cubic Y2O3 in Ia-3, N on O's site next to a vacancy of Y, charge 0, spin 1, on the Y site with 6 O at a mean 2.28 Å, about C1 symmetry, nucleus: O with 4 Y at 2.29 to 2.31 Å, 3.71 Å from the atom with the most spin by HSE06 → smallest-magnitude principal value of the ¹⁷O hyperfine tensor -0.11 MHz, intermediate-magnitude principal value of the ¹⁷O hyperfine tensor -0.12 MHz, ¹⁷O principal hyperfine coupling constant (largest in magnitude) -1.73 MHz, core-polarization contribution to the ¹⁷O isotropic hyperfine coupling constant 0.26 MHz
OH-terminated α-cristobalite SiO2(101) with 4.9 single Si-OH groups per nm², band of the rock of CH3 bonded to C (mixed with the C-C stretch of CH3 bonded to C; rock of CH2 bonded to C and N; the 2nd highest in wavenumber of 7 such; 6 modes per cell) at the reacting site after the step O-H* + Hf(NEt2)4 → O-Hf(NEt2)3* + HNEt2, 1.6 nm² cell by PBEsol (remark: such values missed their lab check in r2SCAN+rVV10; the product may have lower forms) → intensity-weighted band centre (harmonic) 1064 1/cm
amorphous oxide with a metal composition of In:Ga:Zn = 1:2:1, Zn atom (neighbours O at 1.99, 1.99, 2.01 and 2.08 Å; nearest metal Ga at 2.80 Å; 2.92 Å from the defect) at interstitial H (charge +1; as a hydroxyl; nearest metals Ga at 2.5 Å, Ga at 2.5 Å, Zn at 2.9 Å, In at 3.0 Å and In at 4.0 Å) by r2SCAN ΔSCF (remark: not checked against measurements; a learned potential made the glass; includes a lasting rearrangement of the glass; without the cell's charged background, about 0.2 eV higher per unit of positive charge) → core-electron binding energy shift ΔCEBE of Zn 2p from the Zn mean in the defect-free film 0.30 eV
rhombohedral LaAlO3 in R-3c, Gd substitutional on La by r2SCAN (remark: this charge state isn't settled) → d_min(Gd–O), q = +1 2.39 angstrom, off-center distance of the Gd dopant, charge state +1 0.14 angstrom
amorphous oxide with a metal composition of In:Ga:Zn = 2:1:1, O atom (of those within 4 Å) whose 1s level changes most at an O vacancy (charge 0) by r2SCAN ΔSCF (remark: not checked against measurements; a learned potential made the glass; some sites may ionize in a larger cell; some sites include a lasting rearrangement of the glass) → average O 1s binding energy shift of 33 sites with respect to the O average in the defect-free film -0.04 eV, O 1s core-level binding energy shift relative to the O average in the defect-free film (minimum over 33 sites) -0.72 eV, O 1s core-level binding energy shift relative to the O average in the defect-free film (maximum over 33 sites) 0.66 eV, O 1s XPS BE shift variability between sites (1 SD, n = 33) 0.36 eV, mean O 1s core-level binding-energy shift over the 6 sites bonded to 2 In, 1 Ga and 1 Zn (relative to the O mean in the defect-free film) 0.20 eV
hydroxylated m-HfO2(-111) with terminal and bridging OH coverages of 2.3 and 2.3 nm⁻², C atom (bonded to 3 H and N; one of 6 alike) of intact adsorbed HfCp(NMe2)3, coverage 0.76 per nm² by r2SCAN ΔSCF on r2SCAN+rVV10 geometries (remark: not checked against measurements) → C 1s core-level shift (CLS) from the C site with 3 H and one N as bonded neighbors in gas-phase Hf(C5H5)(NMe2)3 -0.23 eV, ΔBE_initial(C 1s) vs. C bonded to 3 H and N in HfCp(NMe2)3(g) 1.11 eV
SnSSe over SnS2 (Se, Sn and S planes from the bottom up) under AbC AcB-to-AbC BaC sliding, sites lettered from the bottom, anions in capitals, strained to a common lattice by optB86b-vdW (remark: not checked against measurements; sensitive to the choice of valence shells) → areal interlayer binding energy of the AbC AcB stacked bilayer 20.41 meV Å⁻², sliding energy barrier per unit cell out of AbC AcB stacking 20.83 meV per unit cell, Eb per area for sliding from AbC AcB stacking order 1.749 meV Å⁻², sliding energy barrier per unit cell out of AbC BaC stacking 17.83 meV per unit cell, interlayer shear strength τs out of AbC AcB stacking 414 MPa
Ag in Fm-3m, dissolved Hf by PBEsol on r2SCAN geometries (remark: the same calculation in r2SCAN missed its lab check on differences between solutes) → equilibrium vacancy-mechanism diffusion activation energy Q, measured from its lowest-energy site 2.05 eV
P on C's site near the interface of SiO2 on the polar faces of 4H-SiC, 1.2 Å into the 4H-SiC from interface 1, the Si face, (0001), of 4H-SiC against SiO2, at a site bonded to 4 Si, Fermi level at the VBM of 4H-SiC, against black P and graphite by r2SCAN (remark: one site in one model; not checked against measurements) → formation energy, charge state +1 0.04 eV
Ti2N in P42/mnm, vacancy-assisted Hf migration, on Ti's site, paired with a vacancy of Ti by PBEsol on r2SCAN geometries (remark: not checked against measurements) → solute–vacancy binding energy (positive = attractive) 0.17 eV
the transition state of the gas-phase protolysis AlF3 + CH3C(O)OH → Al(CH3C(O)O)F2 + HF, singlet path by ωB97X-D3(BJ) → Al-F distance (breaking bond) 2.00 angstrom, Mayer bond order of the scissile aluminum–fluorine bond 0.42, H-O distance (breaking bond) 1.66 angstrom, Mayer bond order of the scissile hydrogen–oxygen bond 0.06, Al-O distance (forming bond) 1.85 angstrom, Mayer bond index for the forming Al-O bond 1.07
Fe on Ga's site near the interface of amorphous Al2O3 on amorphous InGa3Zn2O8, 0.4 Å into the amorphous InGa3Zn2O8 from interface 1, at a site bonded to 4 O by HSE06 (remark: one site in one model; this method missed its lab check) → Fermi contact coupling of 57Fe at the atom carrying the most spin, charge state -1 -27.6 MHz